Calculated properties

S replacing As near the interface of Al2O3 on As-terminated In0.5Ga0.5As(001) (4.0 Å into the In0.5Ga0.5As from interface 1, the upper As-terminated (001) face of In0.5Ga0.5As against Al2O3) was studied in r²SCAN (remark: one site in one model; shallow levels aren't counted), where its stable charge across the gap of In0.5Ga0.5As equals 1 e.
One He atom in amorphous SnO2 (at one cell's lowest site, centred 1.9 Å from the nearest atom of the undisturbed glass, closest contact He to O 2.27 Å) was studied in PBE0-D3(BJ) on r2SCAN+rVV10 geometries (remark: not checked against measurements; a learned potential made the glass), where its solution energy (from the free gas, negative if bound) equals 0.44 eV.
the arsenic vacancy near the interface between Al2O3 and Ga-terminated GaAs(001) (1.7 Å into the GaAs from interface 1, the upper cation-terminated (001) face of GaAs against Al2O3) was studied in TASK (remark: one site in one model; a metastable level in HSE06; the defect moves or rebonds away from this site; includes a wider rearrangement of the stack; the same calculation in HSE06 missed its lab check), where its transition level above valence band of GaAs (-1/-2) equals 1.24 eV.
the reaction Hf(NH2)Cp2Cl2* → HfCp2(NH)Cl2* + H* on Hf/N-terminated HfN(100) was studied in rev-vdW-DF2 (remark: this method missed its lab check; an adsorbate's ring lies on the surface, and has nearly left its metal), where its activation barrier from the adsorbed reactant equals 0.87 eV.
The point defect Li_Zr in HZO (#2) (an ordered alloy) was studied in HSE06, where its distance from the Li atom to its nearest neighbour, O (charge -3) equals 1.92 Å and its displacement of the Li atom from the lattice site (charge -3) equals 0.25 Å.
Within r²SCAN, Sn migration by the interstitial mechanism in MgO (Fm-3m) (path: the lowest for long-range travel, charge +2) (remark: not checked against measurements) is found to have a lowest principal value of the saddle's elastic dipole less the ground state's orientation average (positive if it expands the crystal) of -7.1 eV, a middle principal value of the saddle's elastic dipole less the ground state's orientation average (positive if it expands the crystal) of 4.9 eV and a highest principal value of the saddle's elastic dipole less the ground state's orientation average (positive if it expands the crystal) of 17.7 eV.
Within HSE06 on r2SCAN geometries, an O atom (bonded to 3 Ga; 2.45 Å from the defect) at an O vacancy holding one H (charge +1; as H on metal; the missing O was bonded to 3 Ga; nearest metals Ga at 1.6 Å, Ga at 2.0 Å, Ga at 3.0 Å, Ga at 3.1 Å and Zn at 3.3 Å) in amorphous Ga-Zn oxide (Ga:Zn = 5:1) (remark: such values missed their lab check; a learned potential made the glass; includes a lasting rearrangement of the glass) is found to have a quadrupole coupling C_Q of ¹⁷O of 5.66 MHz.
a bilayer of H-MoSeTe (Se-Mo-Te from the bottom) on H-MoSeTe (Te-Mo-Se from the bottom) midway between AbA BcB and AbA CaC stacking (sites lettered from the bottom, anions in capitals) was studied in rev-vdW-DF2 (remark: not checked against measurements; sensitive to the choice of valence shells), where its energy relative to AbA BcB stacking equals 20.79 meV per unit cell and its interlayer spacing between the facing atomic planes equals 3.188 Å.
Within r2SCAN-D4/SMD//B3LYP-D4, the aqueous etch step in which F⁻ breaks the Si-O bond of Si(OH)F2-OH (3 further explicit waters, etchant at 1 mol/L, associative path) (remark: this method missed its lab check; in ωB97M-V/SMD it lies below a neighboring minimum, so is no barrier from that side) is found to have a Gibbs energy of the second transition state relative to the separated reactants (2 H transfers, 25 °C) of 42.6 kJ/mol and a Gibbs energy of the third transition state relative to the separated reactants (Si-O breaks and H transfer, 25 °C) of 48.3 kJ/mol.
Ga on As's site at the As core of the perfect 60° dislocation in gallium(III) arsenide (#216) (Burgers vector 1/2⟨110⟩, line along ⟨110⟩, glide plane (111), core structure: glide set, with a 5/7 ring and a single period, one defect per 16.0 Å of line) was studied in HSE06 on r2SCAN geometries (remark: the same calculation in r2SCAN missed its lab check in Si), where its binding energy to the dislocation (positive if they attract, Fermi level at mid-gap, charge 0 at the core and -1 in the bulk) equals 2.13 eV, its binding energy to the dislocation (positive if they attract, charge +1) equals 3.01 eV and its binding energy to the dislocation (positive if they attract, charge 0) equals 2.48 eV.
interstitial H in amorphous In-W oxide (In:W = 14:1) (mean over sites) was studied in HISS + transition-state theory with r2SCAN prefactors (remark: a learned potential made the glass; not checked against measurements), where its log10 of the lowest-barrier hop's rate per second (charge +1, the proton moves to another O, at 100 °C) equals 5.3, its log10 of the lowest-barrier hop's rate per second (charge +1, the proton moves to another O, at 250 °C) equals 7.5 and its log10 of the lowest-barrier hop's rate per second (charge +1, the proton moves to another O, at 400 °C) equals 8.7.
Si2H6* dissociation into SiH3SiH2* and H* on Si-terminated TaSi2(10-12) with 7.9 preadsorbed Br atoms per nm² (1.53 nm² cell) was studied in harmonic transition-state theory on r2SCAN+rVV10//rev-vdW-DF2 (remark: the same calculation in rev-vdW-DF2 missed its lab check on clean surfaces' barriers; the layer has a lower arrangement that the search missed; the saddle has no imaginary mode on a rigid slab; the surface itself rearranges; the layer rearranges into a higher form than its reference, and a lower one may exist; may include a further rebuilding of the surface; DFT didn't follow the whole path), where its log10 of the reaction probability per collision from the gas (300 °C, if the layer doesn't block it) equals -11.0.
Within transition-state theory on r2SCAN+rVV10, the reaction N-H* + SiHCl3 → N-SiHCl2* + HCl (first ligand exchange) on (0001) surface of β-Si3N4 covered by 6.0 NH2 and 6.0 NH per nm² (1.50 nm² cell) (remark: this method missed its lab check on barriers; a lower path may exist) is found to have a log10 of the rate constant of crossing the barrier in s⁻¹ (from the adsorbed state, 300 °C) of 9.4 and a log10 of the rate constant of crossing the barrier in s⁻¹ (from the adsorbed state, 400 °C) of 9.8.
Cu diffusion in bulk Rh was studied in GGA-PBEsol (remark: the same calculation in r2SCAN missed its lab check), where its migration barrier of the pair of substitutional Cu and a vacancy on Rh sites equals 1.76 eV.
the gas-phase dissociative ionization e⁻ + NbHEt4 → NbEt4⁺ (rearranged) + H + 2 e⁻ was studied in ωB97M-V//ωB97X-D3(BJ) (remark: not checked against measurements), where its thermochemical threshold energy at 0 K equals 8.08 eV.
(CH3)2NNH2* → N(CH3)2* + NH2* on CO-precovered Ru(0001) (9.8 CO/nm²) (1.02 nm² cell) was studied in harmonic transition-state theory on optB88-vdW//rev-vdW-DF2 (remark: the same calculation in rev-vdW-DF2 missed its lab check on clean surfaces' barriers; the layer rearranges into a higher form than its reference, and a lower one may exist; may be too fast, as any rise to the separated fragments isn't counted), where its log10 of the forward rate constant in s⁻¹ (200 °C) equals 3.9, its log10 of the forward rate constant in s⁻¹ (300 °C) equals 5.6 and its log10 of the forward rate constant in s⁻¹ (400 °C) equals 6.8.
The reaction La-O + H2 → La-H + H-O of one molecule with one La-O bond in amorphous La2Si2O7 (at one 2.43 Å bond picked as typical, with the attacked La bonded to 8 O, and the leaving O to 1 Si and 2 La at angles of 108° and 157° to the bond) was studied in r2SCAN on r2SCAN+rVV10 geometries (remark: not checked against measurements; a learned potential made the glass; the search is unsure in glasses with a metal), where its energy of the molecule beside the bond before it reacts (relative to the free gas and the empty glass) equals 0.34 eV.
Dissolved Fe in Ni2Al3 (P-3m1) (rich limits set by the pure elements or spontaneous vacancies, ignoring other compounds) was studied in RPBE on r2SCAN geometries (remark: the same calculation in r2SCAN missed its lab check; this route is in doubt), where its equilibrium activation energy of diffusion by Ni vacancies, from its most stable site (Ni-rich) equals 4.76 eV and its equilibrium activation energy of diffusion by Ni vacancies, from its most stable site (Al-rich) equals 2.77 eV.
TS2, oxidation of Si-Ge by the HO2⁻ ion in water, cluster Si(GeH3)(OH)2-GeH3 (model of SiGe) (6 further explicit waters, etchant at 1 mol/L, multistep oxidation; at this point: Ge-O forms, Si-Ge breaks, O-O breaks and H transfer) was studied in ωB97M-V/SMD//B3LYP-D4, where its Si-Ge Wiberg bond order (bond to the leaving group) equals 0.61, its intrinsic atomic orbital charge on the central Si equals 1.32 e and its intrinsic atomic orbital charge on the leaving Ge equals 0.11 e.
The N_C-Al_C complex in diamond (carbon) (charge -1, spin 1/2, about Cs symmetry, nucleus: Al with 1 N at 1.71 Å and 3 C at 1.78 to 1.80 Å, part of the defect, 2.64 Å from the atom with the most spin) was studied in DD-PBE0 on HSE06 geometries (remark: the isotropic part lacks core polarization), where its isotropic ²⁷Al hyperfine coupling a equals -2.44 MHz and its axial ²⁷Al hyperfine coupling b (A∥ = a + 2b) equals 0.78 MHz.
Within HSE06 on r2SCAN geometries, cubic BN (F-43m) with C/(C+N) = 1.56% (1.3×10²¹ cm⁻³) (periodic array of neutral dopants, at the undoped r2SCAN lattice, site symmetry 3m, no spin-orbit coupling) (remark: not checked against measurements; another form is close in energy, and other methods may prefer it) is found to have a calculated mean energy of the minority-spin impurity band in the gap (above the valence band edge) of 1.27 eV, a calculated bottom of the minority-spin impurity band in the gap (above the valence band edge) of 0.98 eV, a calculated top of the minority-spin impurity band in the gap (above the valence band edge) of 1.50 eV, a filling of the minority-spin impurity band in the gap of 0.0 %, a share on C of the minority-spin impurity band in the gap of 28 % and a share on C's neighbors of the minority-spin impurity band in the gap of 22 %.
The reaction CH3(g) + H* → CH4(g) (abstraction by a radical) at a surface Si atom on H-covered Si(001)-2×1 (2.36 nm² cell) was studied in HSE06-D3(BJ)//r2SCAN+rVV10 with a CCSD(T) cluster correction (remark: not checked against measurements), where its adsorption energy before reaction (negative if bound) equals -0.14 eV, its reaction energy (from the separated reactants to the separated products) equals -1.20 eV, its reaction energy (from the separated reactants to the adsorbed products, before desorption) equals -1.35 eV and its desorption energy of the gaseous product equals 0.15 eV.
Within RPBE ΔSCF on r2SCAN+rVV10 geometries, a surface Ta atom (bonded to H and 10 Ta; level with the adsorbate-free surface's top heavy atom; one of 2 alike) beside reacted HBr (split into Br (on Ta) and H (on Ta)) on bare Ta(110) (coverage 0.81 per nm²) (remark: other products may be lower) is found to have a core-level Ta 4f7/2 binding energy (from the Fermi level, calibrated to one measured line) of 21.90 eV and a core-level Ta 4f7/2 binding-energy shift (relative to the substrate's own line) of 0.33 eV.
The As_Ge-As_Ge complex in rutile germania (#136) (charge 0, atom: As with 6 O at 1.94 to 2.14 Å, part of the defect) was studied in r²SCAN, where its Bader charge of As (ground state) equals 1.94 e.